ScHfTaO6 (P42nm) by r2SCAN+D3(BJ)-ATM → harmonic average of the effective mass of holes over crystal directions 2.064 m_e